Pt-Zn-Ga compound Pt₄Zn₃Ga [C2/m, No. 12], Ga-site Al, 1-in-4 replacement
functional: GAM
remark: doubtful: it includes the strain energy of another functional's geometry
energy of substitution: -0.15 eV